ωB97M-V//ωB97X-D3(BJ) gives the reaction InBr3(g) + e⁻ → InBr2(g) + Br⁻(g) (remark: not checked against measurements) a thermochemical threshold energy at 0 K of -0.13 eV.

CCSD(T)//ωB97X-D3(BJ) predicts that the dipolar dissociation (DD) channel e⁻ + HCOOH → O⁻ + [HOCH]⁺ + e⁻ (gas phase) (parent molecule: formic acid) (remark: not checked against measurements) has a thermochemical threshold energy at 0 K of 14.96 eV.

r²SCAN-D4//ωB97X-D3(BJ) predicts that the gas-phase dissociative electron attachment e⁻ + AlH3(OMe2) → AlH2(OMe2) + H⁻ (remark: not checked against measurements) has a thermochemical threshold energy at 0 K of 2.88 eV.

ωB97M-V//ωB97X-D3(BJ) predicts that the gas-phase dissociative ionization e⁻ + GeMe(vinyl) → Ge(vinyl) + CH3⁺ + 2 e⁻ (remark: not checked against measurements) has a thermochemical threshold energy at 0 K of 12.52 eV.

r²SCAN-D4//ωB97X-D3(BJ) gives the gas-phase dissociative electron attachment e⁻ + SnMe2(CF3) → SnMe(CF3)⁻ + CH3 (remark: not checked against measurements) a thermochemical threshold energy at 0 K of -0.03 eV.

r²SCAN-D4//ωB97X-D3(BJ) gives the dissociative attachment of a free electron to CH2(SiH3)2 (gas phase, products SiH3CH2SiH2⁻ and H) (parent molecule: 1,3-disilapropane) (remark: not checked against measurements) a thermochemical threshold energy at 0 K of 2.39 eV.

B2GP-PLYP-D3(BJ)//ωB97X-D3(BJ) predicts that the process GeCl3(O2CH)(g) + e⁻ → GeCl2(O2CH)(g) + Cl⁺(g) + 2e⁻ (remark: not checked against measurements) has a thermochemical threshold energy at 0 K of 16.66 eV.

ωB97M-V//ωB97X-D3(BJ) predicts that the gas-phase dissociative electron attachment e⁻ + CoCp(CO)(N2) → Co(CO)(N2)⁻ + Cp (remark: not checked against measurements; the double hybrid and the other functionals disagree; a ground state's spin is unsure; spin-contaminated) has a thermochemical threshold energy at 0 K of 2.46 eV.

r²SCAN-D4//ωB97X-D3(BJ) gives the gas-phase dissociative ionization e⁻ + PH(NH2) → P(NH2) + H⁺ + 2 e⁻ (remark: not checked against measurements; a structure keeps a stray imaginary mode; a ground state's spin is unsure) a thermochemical threshold energy at 0 K of 16.78 eV.

B2GP-PLYP-D3(BJ)//ωB97X-D3(BJ) gives the gas-phase dissociative ionization e⁻ + SbCl2(OEt) → SbCl(OEt) + Cl⁺ + 2 e⁻ (remark: not checked against measurements) a thermochemical threshold energy at 0 K of 16.42 eV.

ωB97M-V//ωB97X-D3(BJ) predicts that the gas-phase dissociative ionization e⁻ + ICN → CN + I⁺ + 2 e⁻ (parent molecule: cyanogen iodide) has a thermochemical threshold energy at 0 K of 13.80 eV.

B2GP-PLYP-D3(BJ)//ωB97X-D3(BJ) predicts that the gas-phase dissociative ionization e⁻ + Pt(PF3) → Pt + PF3⁺ + 2 e⁻ (remark: not checked against measurements; includes a large, rough spin-orbit shift; a ground state's spin is unsure) has a thermochemical threshold energy at 0 K of 14.34 eV.

B2GP-PLYP-D3(BJ)//ωB97X-D3(BJ) predicts that the gas-phase dissociative electron attachment e⁻ + Al(acac)3 → Al(acac)2⁻ + acac (acac: acetylacetonato) (remark: not checked against measurements; a ground state's spin is unsure) has a thermochemical threshold energy at 0 K of 3.67 eV.

ωB97M-V//ωB97X-D3(BJ) gives the process TiCl4(NH3)(g) + e⁻ → TiCl3(NH3)(g) + Cl⁺(g) + 2e⁻ (remark: not checked against measurements) a thermochemical threshold energy at 0 K of 15.97 eV.

PBE0-D3(BJ)//ωB97X-D3(BJ) predicts that the reaction Al(SH)(g) + e⁻ → Al(g) + SH⁺(g) + 2e⁻ (remark: not checked against measurements) has a thermochemical threshold energy at 0 K of 14.18 eV.

B2GP-PLYP-D3(BJ)//ωB97X-D3(BJ) gives the gas-phase dissociative ionization e⁻ + WFCl5 → WCl5 + F⁺ + 2 e⁻ (remark: not checked against measurements) a thermochemical threshold energy at 0 K of 21.24 eV.

ωB97M-V//ωB97X-D3(BJ) gives the gas-phase dissociative ionization e⁻ + TiBr2 → TiBr + Br⁺ + 2 e⁻ (remark: not checked against measurements) a thermochemical threshold energy at 0 K of 16.00 eV.

ωB97M-V//ωB97X-D3(BJ) predicts that the gas-phase dissociative electron attachment e⁻ + HfF(NMe2)3 → Hf(NMe2)3⁻ + F (remark: not checked against measurements) has a thermochemical threshold energy at 0 K of 7.03 eV.

CCSD(T)//ωB97X-D3(BJ) predicts that the gas-phase dissociative electron attachment e⁻ + InH(OMe)2 → InH(OMe)⁻ + OCH3 (remark: not checked against measurements) has a thermochemical threshold energy at 0 K of 1.35 eV.

PBE0-D3(BJ)//ωB97X-D3(BJ) gives the reaction AlOI(g) + e⁻ → AlI(g) + O⁻(g) (remark: not checked against measurements) a thermochemical threshold energy at 0 K of 2.89 eV.

r²SCAN-D4//ωB97X-D3(BJ) gives the gas-phase dissociative ionization e⁻ + GeCl3(OPh) → GeCl3⁺ + OPh + 2 e⁻ (remark: not checked against measurements) a thermochemical threshold energy at 0 K of 11.18 eV.

r²SCAN-D4//ωB97X-D3(BJ) gives the gas-phase dissociative electron attachment e⁻ + SiCpH → SiCp⁻ (rearranged) + H (remark: not checked against measurements; a ground state's spin is unsure) a thermochemical threshold energy at 0 K of 2.36 eV.

B2GP-PLYP-D3(BJ)//ωB97X-D3(BJ) predicts that the Mo(CO)5⁻ + H2O channel of dissociative attachment to Mo(CO)5(OH2) in the gas phase (remark: not checked against measurements) has a thermochemical threshold energy at 0 K of -1.13 eV.

ωB97M-V//ωB97X-D3(BJ) predicts that the dissociative attachment of a free electron to NbOF2 (gas phase, products NbF2⁻ and O) (remark: not checked against measurements) has a thermochemical threshold energy at 0 K of 6.02 eV.

ωB97M-V//ωB97X-D3(BJ) predicts that the gas-phase ion-pair formation e⁻ + FeS → Fe⁺ + S⁻ + e⁻ (remark: not checked against measurements; a ground state's spin is unsure) has a thermochemical threshold energy at 0 K of 8.96 eV.

PBE0-D3(BJ)//ωB97X-D3(BJ) predicts that electron-impact ion-pair formation from gas-phase CuF(NH2) yielding CuF⁺ and NH2⁻ (remark: not checked against measurements) has a thermochemical threshold energy at 0 K of 12.46 eV.

PBE0-D3(BJ)//ωB97X-D3(BJ) predicts that the gas-phase dissociative electron attachment e⁻ + TiCp2Me → TiCpMe⁻ + Cp (remark: not checked against measurements; a ground state's spin is unsure) has a thermochemical threshold energy at 0 K of 3.55 eV.

PBE0-D3(BJ)//ωB97X-D3(BJ) gives the gas-phase dissociative electron attachment e⁻ + InH2F → InH2 + F⁻ (remark: not checked against measurements) a thermochemical threshold energy at 0 K of 1.71 eV.

CCSD(T)//ωB97X-D3(BJ) predicts that the dipolar dissociation (DD) channel e⁻ + PCl2(NCO) → Cl⁻ + [PCl(NCO)]⁺ + e⁻ (gas phase) (remark: not checked against measurements) has a thermochemical threshold energy at 0 K of 7.89 eV.

CCSD(T)//ωB97X-D3(BJ) predicts that the reaction InHBr2(g) + e⁻ → InBr2(g) + H⁻(g) (remark: not checked against measurements) has a thermochemical threshold energy at 0 K of 2.08 eV.

ωB97M-V//ωB97X-D3(BJ) predicts that the gas-phase dissociative ionization e⁻ + SnH3(CF3) → SnH3⁺ + CF3 + 2 e⁻ (remark: not checked against measurements) has a thermochemical threshold energy at 0 K of 10.46 eV.

PBE0-D3(BJ)//ωB97X-D3(BJ) predicts that the gas-phase dissociative electron attachment e⁻ + Al(iPr) → Al⁻ + iPr (remark: not checked against measurements) has a thermochemical threshold energy at 0 K of 1.91 eV.